Computed values

Li2HfN2 in #164 was studied in HSE06, where its formation energy per atom equals -1.25 eV per atom.

Within r2SCAN+rVV10, Li2Se2 in P63/mmc is found to have a volume per atom of 19.1 A^3/atom.

Within r2SCAN, W3P in #121 is found to have a current spin polarization (I_maj − I_min)/(I_maj + I_min) of 0.0 %, a minimum plasma frequency over all directions of 2.67 eV, a highest Drude plasma frequency along any direction of 3.19 eV, a ρλ figure of merit of 18.3 10⁻¹⁶ Ω m², a ρ0λ along the optimal transport axis of 14.2 10⁻¹⁶ Ω m² and a (ρλ)_max (worst axis) of 21.5 10⁻¹⁶ Ω m².

Within Slack's formula on r2SCAN's elastic constants, BaB2S4 in #97 is found to have a κ_lat at 300 K from Slack's equation of 3.6 W m-1 K-1.